First-principles data

Task: estimate the rev-vdW-DF2 on r²SCAN+rVV10 geometries result for the reaction Si-O + CH3OH → Si-OCH3 + H-O of one molecule with one Si-O bond in HfSiO4 in the amorphous state (at one 1.62 Å bond picked as typical, with the attacked Si bonded to 4 O, and the leaving O to 2 Si at an angle of 133° to the bond) (remark: the same calculation in r2SCAN+rVV10 missed its lab check on reaction energies; a learned potential made the glass; other bonds change too; the search is unsure in glasses with a metal).
Answer: reaction energy (from the free gas and the empty glass, negative if favourable) 0.94 eV

Q: What does HSE06 ΔSCF give for a Ga atom (bonded to 3 N at 1.86 to 1.87 Å; 2.4 Å from the defect's centre; 0.8 Å into the Al0.25Ga0.75N from the interface at the N face (000-1) of GaN) at an N vacancy (charge +3; 1.6 Å into the Al0.25Ga0.75N from the interface at the N face (000-1) of GaN) in a stack of epitaxial Al0.25Ga0.75N constrained to the in-plane lattice of its GaN(0001) substrate (remark: atoms' shifts narrowly missed their lab check; one small model of the interface; the alloy is an ordered stand-in; includes this model's interface dipole)?
A: The core-level Ga 2p binding-energy shift (relative to the mean line inside the GaN without the defect) is 1.95 eV.

Q: What does r2SCAN give for a Ga atom (with a share of the trapped electrons; neighbours O at 1.87, 1.87 and 1.91 Å; nearest metal Ga at 2.41 Å; 1.45 Å from the defect) at an O vacancy (charge 0; the missing O was bonded to 2 Ga and 1 Zn; nearest metals Ga at 1.4 Å, Ga at 1.6 Å, Zn at 2.3 Å, Ga at 2.8 Å and Ga at 3.2 Å) in amorphous Ga-Zn mixed oxide with a molar Ga-to-Zn ratio of 5:1 (remark: such values missed their lab check; a learned potential made the glass; the sign means little, as η is near 1)?
A: The quadrupole coupling C_Q of ⁷¹Ga is 15.3 MHz and the field-gradient asymmetry η is 0.89.

Q: What does r²SCAN on HSE06 geometries give for a complex of hafnium-site aluminum and hafnium-site tantalum in monoclinic HfO2 in P21/c (charge -1, spin 1/2, about C1 symmetry)?
A: The net spin on all the Al atoms is 0.00 electrons, the net spin on all the Hf atoms is 0.12 electrons, the net spin on all the O atoms is 0.26 electrons and the net spin on all the Ta atoms is 0.61 electrons.

Q: What does ωB97M-V//ωB97X-D3(BJ) give for the gas-phase formation of Hf(CH3O)(CH3)3 and Al(CH3O)(CH3)2 from Hf(CH3O)2(CH3)2 and Al(CH3)3 via ligand exchange (remark: not checked against measurements)?
A: The reaction enthalpy at 298 K is 47.9 kJ/mol, the Gibbs energy of reaction at 100 °C and 1 bar is 45.2 kJ/mol, the Gibbs energy of reaction at 200 °C and 1 bar is 44.2 kJ/mol, the Gibbs energy of reaction at 300 °C and 1 bar is 43.1 kJ/mol and the Gibbs energy of reaction at 400 °C and 1 bar is 42.0 kJ/mol.

Q: What does optB88-vdW//rev-vdW-DF2 give for CH3CHO on the Al/Ru-terminated (110) surface of RuAl (remark: the same calculation in rev-vdW-DF2 missed its lab check)?
A: The adsorption energy (negative if bound) is -1.47 eV and the formation energy (against CH4(g), H2O(g) and H2(g)) is 1.02 eV.

Task: estimate the r²SCAN+rVV10 result for a C atom (in C2H5Zn; bonded to 2 H, C and Zn) of the adsorbed product of the step O-H* + ZnEt2 → O-ZnEt* + C2H6 on amorphous Al2O3 with 7.2 OH groups/nm² (coverage 0.90 per nm²) (remark: one small patch, and a learned potential made the glass; the surface is metastable, as it has a lower form; the product may have lower forms).
Answer: shortest bond length C-H 1.09 Å, longest bond length C-H 1.10 Å, bond length C-C 1.53 Å, bond length C-Zn 1.93 Å and height above the adsorbate-free surface's top heavy atom 1.0 Å

Task: estimate the DD-r²SCAN result for a complex of magnesium-site scandium and magnesium-site titanium in rock salt MgO (in its lowest form at each charge) (remark: the supercell may bias an open shell's anisotropy; not checked against measurements).
Answer: lowest principal value of the elastic dipole (positive if it expands the crystal) (charge 0) 6.1 eV, middle principal value of the elastic dipole (positive if it expands the crystal) (charge 0) 11.2 eV and highest principal value of the elastic dipole (positive if it expands the crystal) (charge 0) 13.5 eV

Task: estimate the LDA result for Hf_Mg + V_Mg co-doped rocksalt MgO (2 and 2 per 16 f.u.) (lowest arrangement found, stress-free, space group C2/m, pseudocubic axes a ≤ b ≤ c, single domain at 0 K and fixed strain) (remark: not checked against measurements; r2SCAN+rVV10 misses the rise in permittivity seen in real (Be,Mg)O films).
Answer: permittivity between fields of ±1 MV/cm (along c) 13.2, polarization induced by 1 MV/cm (along c) 1.08 μC/cm² and energy density stored at 1 MV/cm (along c) 0.54 J/cm³

Q: What does G0W0@ωB97X-D3(BJ)//ωB97X-D3(BJ) give for gaseous RhCp(CO)(thf) (name: carbonyl(cyclopentadienyl)(tetrahydrofuran)rhodium) (remark: not checked against measurements)?
A: The binding energy of occupied level 25 (counted from the highest, with levels of like energy grouped) is 24.3 eV, the binding energy of occupied level 26 (counted from the highest, with levels of like energy grouped) is 25.4 eV, the binding energy of occupied level 27 (counted from the highest, with levels of like energy grouped) is 26.5 eV, the binding energy of occupied level 28 (counted from the highest, with levels of like energy grouped) is 32.7 eV and the binding energy of occupied level 29 (counted from the highest, with levels of like energy grouped) is 33.1 eV.

Q: What does HSE06 give for a complex of gallium-site manganese and nitrogen-site sulfur in wurtzite GaN (charge +1, spin 2, about Cs symmetry, nucleus: Mn with 3 N at 1.90 to 1.97 Å and 1 S at 2.34 Å, part of the defect and with the most spin)?
A: The net spin on the atom (in its Voronoi cell) is 3.771 electrons, the net s spin on the atom (in its PAW sphere) is 0.034 electrons, the net p spin on the atom (in its PAW sphere) is 0.048 electrons and the net d spin on the atom (in its PAW sphere) is 3.600 electrons.

Q: What does HSE06 on r²SCAN geometries give for an O atom (bonded to 3 Ga at 1.84 to 1.98 Å) (the higher in coupling of 2 such) in Ga2O3 in the amorphous state (defect-free, quenched sample 5) (remark: such values missed their lab check; a learned potential made the glass)?
A: The quadrupole coupling C_Q of ¹⁷O is 6.96 MHz.

Task: estimate the r²SCAN on HSE06 geometries result for a complex of oxygen-site nitrogen and indium-site titanium in bixbyite In2O3 (charge +3, spin 1/2, on the In site with 6 O at a mean 2.19 Å, about C1 symmetry, nucleus: In with 5 O at 2.12 to 2.17 Å and 1 N at 2.52 Å, 2.52 Å from the atom with the most spin).
Answer: quadrupole coupling eQVzz/h of ¹¹⁵In 177 MHz and net spin on the atom (in its Voronoi cell) 0.009 electrons

Q: What does RPBE//r²SCAN+rVV10 give for the reaction Hf(HCOO)* + F* + HCOOH(g) → Hf(HCOO)2* + HF(g) at a top Hf atom (originally bonded to 6 F) on HfOF2 (amorphous) (1.39 nm² cell) (remark: not checked against measurements; a state may be metastable; one site of one small amorphous model)?
A: The reaction energy of the ligand's uptake is 0.35 eV.

Q: What does rev-vdW-DF2 give for the SiH3 adsorbate on Ru(10-15) precovered with acetylacetonate (acac) at an areal density of 1.8 nm⁻² (1.69 nm² cell, acac: acetylacetonate)?
A: The shortest bond from adsorbate Si to surface Ru is 2.35 Å, the shortest bond from adsorbate H to surface Ru is 1.71 Å and the longest Si-H bond length within the adsorbate is 1.80 Å.

Task: estimate the PBEsol on HSE06 geometries result for Ta on Ga's site in zinc-blende GaP in F-43m (charge 0, spin 1, about Td symmetry).
Answer: net spin on all the Ga atoms 0.37 electrons, net spin on all the P atoms 0.44 electrons and net spin on all the Ta atoms 1.19 electrons

Q: What does PBEsol give for F randomly substituted for Ni in Ni2Si in Pnma (6.2 per 100 lattice sites, or 9% of the Ni sites) (remark: many defects may have changed form on relaxing)?
A: The typical distance from F to the nearest F is 3.13 Å, the typical distance from F to the nearest Si is 1.74 Å, the typical distance from F to the nearest Ni is 2.27 Å, the typical distance from Si to the nearest Si is 3.07 Å, the typical distance from Si to the nearest Ni is 2.26 Å and the typical distance from Ni to the nearest Ni is 2.51 Å.

Q: What does HSE06 give for Al on Si's site next to Ti on Si's site in β-Si3N4 in P63/m (charge 0, spin 1/2, about C1 symmetry, nucleus: Si with 4 N at 1.73 to 1.74 Å, 3.34 Å from the atom with the most spin) (remark: the isotropic part lacks core polarization)?
A: The isotropic ²⁹Si hyperfine coupling a is 5.30 MHz and the axial ²⁹Si hyperfine coupling b (A∥ = a + 2b) is -0.52 MHz.

Q: What does BEEF-vdW on rescaled rev-vdW-DF2 geometries give for S(ads) on the W (100) facet (1.2 S atoms/nm², most stable site) (remark: the same calculation in rev-vdW-DF2 missed its lab check on pure metals)?
A: The adsorption energy (S taken from gaseous H2S minus H2, negative if exothermic) is -2.98 eV.

Task: estimate the r2SCAN result for Ta on the Si sublattice at the Σ5 (310)[001] symmetric tilt GB of NiSi2 with the fluorite structure (one solute atom per 0.92 nm²) (remark: not checked against measurements; may depend strongly on the coverage; the fracture surfaces are metastable; the cut leaves faces that lie above the crystal's plain ones).
Answer: Rice-Wang change in the work of separation per solute atom (negative if embrittling) (solute at its most stable site on either fracture surface) 0.97 eV, change in the work of separation per area (solute at its most stable site on either fracture surface) 0.17 J/m² and free-surface segregation energy from its most stable form, off the lattice sites beside an empty Si site, in bulk NiSi2 (negative if bound) (solute at its most stable site on either fracture surface) -0.18 eV

Task: estimate the rev-vdW-DF2//r²SCAN+rVV10 result for the reaction 1/2 O2(g) → O(surface) on initially bare GaAs(110), after adsorbing 13.3 O per nm² (1.35 nm² cell) (remark: r2SCAN+rVV10 missed its lab check on metals; a rebuilt layer, which a real surface needn't reach).
Answer: mean reaction energy (from zero up to this coverage) -2.45 eV and mean reaction energy (from 8.9 per nm² up to this coverage) -2.40 eV

Q: What does r²SCAN on r²SCAN+rVV10 geometries give for a surface C atom (bonded to 3 H, and to C of the adsorbate; 2.5 Å above the adsorbate-free surface's top heavy atom) beside reacted C2H4 (turned into C3H7 (with CH3 from the slab, on Si)) on Si(111) with a full monolayer of CH3 in on-top sites (coverage 0.87 per nm²) (remark: other products may be lower)?
A: The Bader charge of C (ground state) is 0.03 e and the Bader charge of C (with the core hole, counting its charge) is -1.09 e.

Q: What does r²SCAN with a full core hole give for an O atom (neighbours Ga at 1.84 Å (which has 4 O), Ga at 1.95 Å (5 O), Ga at 2.06 Å (5 O); 3.13 Å from the defect) at an O vacancy (charge 0; the missing O was bonded to 1 In, 1 Ga and 1 Zn; nearest metals Ga at 1.5 Å, In at 1.6 Å, Zn at 2.2 Å, Ga at 3.3 Å and Ga at 3.6 Å) in amorphous In-Ga-Zn oxide (In:Ga:Zn = 1:4:1) (1 eV broadening, energy scale calibrated to ZnO's measured peak) (remark: not checked against measurements; a learned potential made the glass)?
A: The peak cross-section of the O K-edge absorption (1st of 4 peaks) is 1.49 Mb, the peak cross-section of the O K-edge absorption (2nd of 4 peaks) is 0.64 Mb, the peak cross-section of the O K-edge absorption (3rd of 4 peaks) is 0.69 Mb and the peak cross-section of the O K-edge absorption (4th of 4 peaks) is 0.46 Mb.

Q: What does HSE06 on r²SCAN geometries give for a Ga atom (bonded to 4 O; 3.70 Å from the defect) at interstitial H (charge +1; as a hydroxyl; nearest metals Ga at 2.4 Å, Zn at 2.7 Å, Ga at 2.8 Å, Zn at 2.8 Å and Ga at 3.4 Å) in amorphous Ga-Zn mixed oxide with a molar Ga-to-Zn ratio of 1:1 (remark: such values missed their lab check; a learned potential made the glass; the sign means little, as η is near 1)?
A: The quadrupole coupling C_Q of ⁷¹Ga is -12.7 MHz.